Computed values

- O₂ molecule at an interstitial site in amorphous InGaZnO with an In:Ga:Zn ratio of 5:1:3: HSE06 (relaxed in HSE06) (remark: a learned potential made the glass; not checked against measurements, and a related check on crystals missed) (0/-1) transition level SD over void-adjacent sites 0.36 eV
- O₂ molecule at an interstitial site in amorphous InGaZnO with an In:Ga:Zn ratio of 2:1:1: r2SCAN meta-GGA (remark: a learned potential made the glass; not checked against measurements, and a related check on crystals missed) (0/-1) transition level SD over void-adjacent sites 0.28 eV